DFT results

| Formula | Symmetry | Case | observed | Theory | Computed band gap [eV] |
|---|---|---|---|---|---|
| BN | Fmm2 | +4.5% shear strain between [100] and [010] | unstrained BN (hexagonal, P63/mmc): band gap = 5.95 eV (single crystal, direct, estimated from experiment) | hybrid DFT (HSE06) | 4.6 |
| Lu2Mo2C3 | C2/m | -1.5% biaxial strain in the (001) plane | - | DFT-PBEsol | 0.0 |
| cubic PdSe2 | Pa-3 | - | PdSe2 (Pbca): band gap = 0.4 eV (thermal gap) | GAM | 0.0 |
| trigonal Cd2SSe | P3m1 | under +3.38% shear between [11-20] and [1-100] | - | DFT (LDA) | 0.5 |